Computed values

TaMo₃N₄ in P-6m2, no. 187 by r2SCAN meta-GGA => formation energy from the elements -0.70 eV per atom